crystal & space group & case & method & remark & net moment [μB per atom] \\
\hline
PtCr & Pmma, #51 & under biaxial strain of -1% in the (001) plane & DFT-PBEsol & - & 0.00 \\
Ag₂UGe₂ & I4/mmm, #139 & - & DFT-HSE06 & - & 0.59 \\
Mn₃STe₂ & Imm2, #44 & in the Zn₃STe₂ lattice & DFT-PBEsol & - & 2.25 \\
thortveitite-type manganese pyroarsenate & - & AFM stacking of FM (001) layers & DFT-r2SCAN & - & 0.00 \\
PtCo₄Fe₅ & P4/mmm, #123 & - & DFT-PBEsol & - & 2.09 \\
VZrSi₂O₇ & C2, #5 & AFM stacking of FM (110) layers & RS-DDH & - & 0.00 \\
CuAg₂SiO₄ & I-4, #82 & - & AM05 & - & 0.08 \\
MnAl2SnO6 & R3 & - & vdW-DF-cx & - & 0.50 \\
Ni₄Pd₃Fe & I4/mmm, #139 & - & DFT (LDA) & - & 0.78 \\
PdRh₂Co₄Cr & P-4m2, #115 & in the CrIr₄Rh₂Pd lattice & DFT-PBEsol & doubtful & 0.74 \\
double perovskite SmNaCs₂Cl₆ & - & at 6 GPa & DFT-PBEsol & - & 0.50 \\
Heusler-type trimanganese silicide & - & - & DFT (LDA) & doubtful & 0.26 \\
Ni₂Rh₃ & R-3m, #166 & - & DFT-PBEsol & - & 0.27 \\
La3TiAl2O9 & P-3m1 & at 3 GPa & DFT-PBEsol & - & 0.06 \\
C₁₀H₁₄N₄NiO₁₀ & P-1, #2 & at 6 GPa & vdW-DF-cx & - & 0.05 \\
CuAl2-type iron digermanide & - & strained +4.5% in shear between [110] and [001] & BEEF-vdW & - & 0.38 \\
CuWO3F2 & P21/m & - & BEEF-vdW & - & 0.14 \\
VZrMgSrO₆ & F-43m, #216 & - & DFT-PBEsol & - & 0.10 \\
Mn3AlB4 & Pmmm & +1% biaxial strain in the (001) plane & r²SCAN+rVV10 & - & 0.87 \\
Ru₂CuAg₃ & Amm2, #38 & under biaxial strain of +1.5% in the (001) plane, other dimensions fixed & DFT-PBEsol & - & 0.00 \\
C₁₂H₁₂Br₂Cl₂CuN₂ & P-1, #2 & - & N12-SX & - & 0.03 \\
VWTa₂Te₈ & P3m1, #156 & - & DFT-HSE06 & doubtful: the k-mesh, or the interpolation on it, may be too coarse & 0.17 \\
CuPtF₄ & Immm, #71 & +3% uniaxial strain parallel to [100] & DFT-PBEsol & - & 0.09 \\
VZn₂Se₄ & I-4, #82 & under biaxial strain of +1.2% in the (001) plane & DFT-HSE06 & - & 0.14 \\